First-principles data

With r²SCAN+rVV10, we obtain for a surface Hf atom (bonded to 6 O, and to N of the adsorbate; 1.5 Å below the adsorbate-free surface's top heavy atom) beside the adsorbed product of the step O-H* + O-Hf(NMe2)3* → (O)2Hf(NMe2)2* + HNMe2 (earlier: Hf(NMe2)4 binds at O-H and loses NMe2 as HNMe2) on hydroxylated monoclinic HfO2(-111) surface (2.3 terminal OH/nm², 2.3 bridging OH/nm²) (coverage 0.76 per nm²) (remark: the product may have lower forms) a Hf-O bond length (min) of 2.09 Å, a length of the longest hafnium–oxygen bond of 2.20 Å and a length of the Hf-N bond to the adsorbed species of 2.32 Å.